LAK predicts that NbSi8VW2 (No. 123) has a ΔE_f of -0.26 eV/atom.

optB88-vdW predicts that CaZnSi (C2/m) (on the lattice of CaZnAl) has a density of electronic states g(E) within roughly 0.2 eV on either side of the Fermi level of 0.305 states/eV per atom.